Computed values

SrMg₂Pd₂ [I4/mmm, #139]; r2SCAN meta-GGA; average atomic basin volume of strontium from Bader analysis: 19.9 Å³; average atomic basin volume of magnesium from Bader analysis: 7.7 Å³; average atomic basin volume of palladium from Bader analysis: 37.6 Å³
Nb₂Mn₄Ga₃C₃ [C2/c, #15]; r2SCAN meta-GGA; ρλ figure of merit along the worst transport axis: 37.3 ×10⁻¹⁶ Ω m²; spin polarization of the current: -15 %
Fe₂Pd₃Pt₄ [C2/m, #12]; r2SCAN meta-GGA; net spin moment: 0.99 μ_B/atom
MgAl₂VO₆ [P1, #1]; r2SCAN+U shifted to the HSE06 gap; long-wavelength limit of the optical refractive index n_∞: 1.94; ε_∞: 3.76; index of refraction n for 589 nm light: 1.99; long-wavelength refractive-index anisotropy: 0.110; Δn(589 nm): 0.124; Abbe no.: 24
TlRu(PO₄)₂ [R-3, #148]; r2SCAN meta-GGA; m_e*: 2.90 m₀
Cs₃RbNp₂Te₆ [C2/m, #12], Mössbauer hyperfine parameters of 237Np; r2SCAN+rVV10; Np Mössbauer isomer shift with respect to NpAl₂: 5 mm/s
Nd₃Ag₄Sn₄ [Immm, #71]; r2SCAN meta-GGA; average atomic basin volume of neodymium from Bader analysis: 22.1 Å³; average atomic basin volume of silver from Bader analysis: 21.9 Å³; average atomic basin volume of tin from Bader analysis: 28.4 Å³
Cr₂RuIr₅ [Amm2, #38]; r2SCAN meta-GGA; cell volume per atom: 13.6 Å³/atom
In2TiTa2S6 [C2/m]; r2SCAN meta-GGA; 5s-projected electron count per In site in the occupied bands: 1.5; occupied In 5s band center relative to the Fermi level: -4.59 eV; 5p-projected electron count per In site in the occupied bands: 1.4; 3d-projected electron count per Ti site in the occupied bands: 2.7; occupied Ti 3d band center relative to the Fermi level: -3.25 eV; 5d-projected electron count per Ta site in the occupied bands: 3.8
Mg3PtAu2 [P4/mmm]; r2SCAN meta-GGA; NN Mg–Pt separation: 2.73 Å; NN Mg–Au separation: 2.83 Å
Rb2NaInCl6 [Fm-3m]; r2SCAN+rVV10; average atomic basin volume of rubidium from Bader analysis: 29.6 Å³; average atomic basin volume of sodium from Bader analysis: 8.3 Å³; average atomic basin volume of indium from Bader analysis: 13.1 Å³; average atomic basin volume of chlorine from Bader analysis: 32.7 Å³
Eu3P6O6N8 [P-3]; r2SCAN meta-GGA; depth of the opposite-spin VBM below the overall VBM: 3.50 eV; fully spin-polarised energy range at the bottom of the conduction band: 0.42 eV